When La$_2$SeS$_2$ (P-3m1) is calculated with r2SCAN and r2SCAN+rVV10, the maximum polar-mode LO frequency ω$_{LO}$ is 316 cm⁻¹.
When BeCu$_2$SiSe$_4$ (I-42m) (at T = 300 K) is calculated with r²SCAN, the phononic part of the thermal conductivity is 8.1 W m-1 K-1, the lattice thermal conductivity without isotope scattering is 8.2 W m-1 K-1, the polycrystalline lattice thermal conductivity (100 nm grain size) is 4.0 W m-1 K-1, the phonon thermal diffusivity is 4.3 mm²/s, the ρc_v is 1.89 MJ/(m³ K) and the heat-capacity-weighted anharmonic phonon linewidth as a percentage of frequency is 1.5.